Calculated properties

| Compound | Space group | Case | Theory | Remark | Result |
|---|---|---|---|---|---|
| rhombohedral perovskite LaAlO$_3$ | - | Ge interstitial migration, path: the lowest for long-range travel along one line, charge +4 | DFT-PBEsol | rough, as the host's stress is far from linear; a rival form or path lies close; not checked against measurements | migration volume (positive if pressure raises the barrier) 3.9 Å³; slope of the migration barrier with tensile biaxial strain in the (001) plane -65 meV/%; slope of the migration barrier with tensile strain under uniaxial stress along [100] (minimum over orientations) -128 meV/%; slope of the migration barrier with tensile strain under uniaxial stress along [100] (maximum over orientations) 149 meV/% |
| sulfur vacancy with an added chlorine atom near the interface of amorphous HfO$_2$ deposited on monolayer WS$_2$ | - | distance to interface 1 = 1.5 Å, in 1L-WS$_2$ | HISS | one site in one model; not checked against measurements | binding energy (positive if bound) relative to a free Cl atom (Fermi level at the VBM of monolayer WS2) 4.39 eV; binding energy (positive if bound) relative to a free Cl atom (Fermi level at mid-gap of monolayer WS2) 3.32 eV |
| O_i near SiO$_2$/4H-SiC on the polar (0001) and (0001̄) faces (model 3) | - | 1.0 Å past interface 1 into amorphous SiO$_2$ on the 4H-SiC(0001) Si face, bonds to 2 Si when charged 0, to 2 Si when charged -2 | DFT-HSE06 | one site in one model; the defect moves or rebonds away from this site | net spin moment (charge state -2) 0.00 μB; length of the O atom's shortest bond, to Si (charge state -2) 1.638 Å; intrinsic atomic orbital (IAO) charge of the O atom (charge state -2) -0.90 e |
| low-density amorphous InGaZnO$_4$ (5.53 g/cm³) | - | Zn atom (bonded to 4 O; 2.45 Å from the defect) at an O vacancy with one H 4.3 Å away (charge +1; as H on metal; the missing O was bonded to 3 Ga and 1 Zn; the metals nearest to the vacant site are Ga at 2.1 Å, Zn at 2.2 Å, Ga at 2.4 Å, Ga at 2.5 Å and Ga at 3.1 Å) | LAK on r²SCAN geometries | such values missed their lab check; a learned potential made the glass; the structure isn't a minimum in HSE06 | quadrupole coupling C_Q of ⁶⁷Zn 20.8 MHz |
| wurtzite AlN | P63mc | Hf on Al's site, net spin 0 μB at charge +1 and 1 μB at charge 0 | DD-r²SCAN + one-dimensional multiphonon theory with HSE06 coupling | from an extrapolated curve; such values missed their lab check badly, and real capture can be far faster | direct multiphonon capture cross-section at 300 K (electron capture at charge +1) 2.6e-14 cm² |
| the gas-phase ion-pair formation e⁻ + PdCpH → PdH⁺ + Cp⁻ + e⁻ | - | - | PBE0-D3(BJ)//ωB97X-D3(BJ) | not checked against measurements | thermochemical threshold energy at 0 K 8.95 eV |
| I(ads) on Ru(0001) predosed with Cl to 6.9 atoms per nm² | - | A = 1.02 nm² | RPBE//rev-vdW-DF2 | the same calculation in rev-vdW-DF2 missed its lab check on clean surfaces | adsorption energy (negative if bound) -1.39 eV; change in adsorption energy from the clean surface (positive if weaker) 1.59 eV |
| Si$_{0.5}$Ge$_{0.5}$(100)-2×1 with one Cl saturating the dangling bond of each dimer atom | - | etch step (*Si)SiCl3 + HCl(g) → *SiH + SiCl4(g) (HCl breaking the last Si-Si back bond; once the site has reacted with 2 HCl), Si site with initial bond lengths Si–Cl 2.04, 2.04, 2.04 Å and Si–Si 2.38 Å, 2.38 Å bond cleaved, 1.22 nm² cell | RPBE//r²SCAN+rVV10 | not checked against measurements; includes the strain of a crowded layer; may include the relief of strain in an etched pit; one random arrangement of the alloy | reaction energy (from the separated reactants to the separated products) -2.49 eV; reaction energy (from the separated reactants to the adsorbed products, before desorption) -2.22 eV; desorption energy of the gaseous product -0.27 eV |